formula, system, functional, remark, V(r = 1.2 Å) [eV], V(r = 1.3 Å) [eV], V(r = 1.4 Å) [eV], V(r = 1.5 Å) [eV]
isolated neutral Li–Cl diatomic system, "lowest electronic state found, relative to the separated-atom limit", scalar-relativistic PBE0, not checked against measurements, 6.396, 2.443, -0.275, -2.094